Computed values

Crystal, Space group, System, Theory, Remark, Surface energy σ [J m⁻²]
Ba2La2O5 (100), Pbam, -, r²SCAN, may be polar, 0.85
Pd5In3 (010), Pbam, -, r²SCAN, -, 1.29
V2B3 (151), Cmcm, -, r²SCAN, -, 3.12
BaSn3S4 (010), P21/c, -, r2SCAN+rVV10, -, 0.33
TaMn3 (01-12), P3m1, -, r²SCAN, -, 2.56
CdAl4P4Se (30-2), Cm, -, r²SCAN, -, 0.86
ScNi4P2 (201), P42/mnm, spin polarisation off, r²SCAN, -, 1.87
Y3AsSe2 (001), Immm, -, r²SCAN, -, 0.89
Zr2CO (24-1), C2/c, -, r²SCAN, -, 1.60
BeCdGe2As4 (121), I-4, -, r²SCAN, -, 0.67
Zr4Cu3 (110), I4/mmm, -, r²SCAN, -, 1.73
ZrRhCu2, Pmmn, (201) surface, r2SCAN+rVV10, -, 2.08